[HSE06] sulvanite-type copper vanadium telluride, Ti at the vanadium position, substitution level 1/4: calculated ε(lowest unoccupied) − ε(highest occupied) = 0.000 eV
[HSE03] SrCa3Zn8 [P3m1], neutral H interstitial, 36-atom cell: density of electronic states g(E) within roughly 0.4 eV on either side of the Fermi level = 0.383 states/eV per atom
[HSE03] W4AlSe8 [F-43m], (001) surface, 5.1 Å film: WF = 4.5 eV
[LDA] ordered In0.75Ga0.25P [I-42m], neutral In self-interstitial, 32-atom host supercell, chemical potentials taken from the elemental phases (remark: doubtful: it includes the strain energy of another functional's geometry): defect formation enthalpy ΔHf = 3.1 eV
[HSE06] BaSr2Ca4 [P3m1], neutral Ba-on-Ca antisite defect (next to 3 Ba, 6 Ca and 3 Sr), 28-atom simulation cell: density of electronic states g(E) within roughly 0.4 eV on either side of the Fermi level = 1.050 states/eV per atom
[GW (G0W0 from PBEsol)] Ga5Al2As7 [Imm2]: calculated largest energy gap near the Fermi level = 1.671 eV, calculated ε(lowest unoccupied) − ε(highest occupied) = 1.671 eV
[PET-OMat-S (machine-learned potential)] Ge3Se2Te [P21/m], As substituting for Te, 1 in 8: substitutional energy = 0.5 eV
[PBEsol] ordered PdSe0.5S1.5 [P21]: density of electronic states g(E) within roughly 0.4 eV on either side of the Fermi level = 0.183 states/eV per atom, polycrystalline shear modulus in the Voigt-Reuss-Hill approximation = 23.03 GPa, isotropic Young's modulus in the Voigt–Reuss–Hill (VRH) scheme = 58.26 GPa, VRH Poisson's ratio = 0.265, polycrystalline longitudinal sound velocity = 3.599 km s⁻¹, polycrystalline transverse sound velocity = 2.036 km s⁻¹
[LDA] Ta2Ir2AlSb [I-42d]: hole effective mass mh* harmonically averaged over directions = 0.449 mₑ
[LDA] L12 SnNi3: density of electronic states g(E) within roughly 0.4 eV on either side of the Fermi level = 0.865 states/eV per atom
[optB88-vdW] Sc2SbBi [Pbcm], (100) surface, 8.3 Å film (remark: doubtful: it includes the strain energy of another functional's geometry): E_surf = 1.0 J/m²
[vdW-DF-cx] L12 TiIr3, Mn at the Ti position, substitution level 1/8 (remark: doubtful: it includes the strain energy of another functional's geometry): substitutional energy = 2.5 eV
[optB86b-vdW] MgYPt2, (110) film, about 7 Å thick: WF = 4.0 eV
[HSE06] TaRh2Al(100) surface [I4/mmm], t_film = 6.1 Å (remark: doubtful): WF = 4.5 eV
[HSE06] LiLuTe2(11-20) surface [R-3m], t_film = 14.7 Å: mean NN distance = 2.902 angstrom, extent of the slab's atomic coordinates along the surface normal = 13.21 angstrom, separation of the closest pair of atoms = 2.790 angstrom
[PBEsol+DMFT] VAl5(10-10) surface [P6322], t_film = 8.4 Å: max. long-lived d moment (PM state) = 3.029 Bohr magnetons, largest instantaneous d-shell magnetic moment = 3.322 Bohr magnetons